DFT results

At the r2SCAN on r2SCAN+rVV10 geometries level, a Xe atom (bonded to 2 F) of intact adsorbed XeF2 on bare GaN(10-10) surface (coverage 1.01 × 10¹⁴ cm⁻²) (remark: at best metastable, as a reacted form is lower) shows a Xe Bader charge (ground state) of 1.06 e.

According to r2SCAN on r2SCAN+rVV10 geometries, a Xe atom (bonded to 2 F) of intact adsorbed XeF2 on HfO2(001) (monoclinic, clean surface) (coverage 0.95 × 10¹⁴ cm⁻²) (remark: the surface is metastable, as it has a lower form; at best metastable, as a reacted form is lower; less sure, as electrons probably drifted into a level that the hole pulls down) has a Bader charge on core-ionised Xe, counting the hole's positive charge of 1.46 e and an adsorbate's uptake of Bader electrons in response to core ionisation (overstates the charge transfer) of 0.56.